Formula & Case & Method & Remark & Result \\
\hline
Cu in fcc Rh (at the Σ3 (111)[1-10] coherent twin STGB) & occupying Rh lattice sites, 3.2 solutes per nm² & LAK + Landauer transport & the same calculation in r2SCAN missed its lab check on pure metals' clean boundaries; may not be converged & solute contribution to the specific grain boundary resistance 0.136 fΩ m²; resistance-area product 0.203 fΩ m²; mean electron reflection probability 31.3 %; Landauer conductance per unit cross-sectional area 1.538 ×10¹⁵ S/m² \\
Ag at the Σ7 (21-30)[0001] symmetric tilt grain boundary in hcp Ru & substituting for Ru, 1.64 solute atoms per nm² & PBEsol + Landauer transport & the same calculation in r2SCAN missed its lab check on pure metals' clean boundaries; may not be converged & solute contribution to the specific grain boundary resistance 0.156 fΩ m²; resistance-area product 0.735 fΩ m²; mean electron reflection probability 51.8 %; Landauer conductance per unit cross-sectional area 0.7040 ×10¹⁵ S/m² \\
hydrogen at the Σ13 (431) symmetric tilt boundary about the [-111] axis in fcc copper & interstitial, 3.07 solute atoms/nm² & PBEsol + Landauer transport & the same calculation in r2SCAN missed its lab check on pure metals' clean boundaries; the solute changed the boundary's structure; may not be converged & solute contribution to the specific grain boundary resistance 0.065 fΩ m²; resistance-area product 0.206 fΩ m²; mean electron reflection probability 19.3 %; Landauer conductance per unit cross-sectional area 0.9348 ×10¹⁵ S/m² \\
interstitial O at the asymmetric 61.9° grain boundary (1 -5 5)/(-7 -1 1) (Σ17) in bcc Mo & site ranked 45 of 60 from the most stable by a learned potential, 0.71 solute atoms per nm² & LAK + Landauer transport & the same calculation in r2SCAN missed its lab check on pure metals' clean boundaries & solute contribution to the specific grain boundary resistance 0.051 fΩ m²; resistance-area product 1.08 fΩ m²; mean electron reflectivity seen from the (1 -5 5) grain 54.3 %; mean electron reflectivity seen from the (-7 -1 1) grain 56.9 %; Landauer conductance per unit cross-sectional area 0.5167 ×10¹⁵ S/m² \\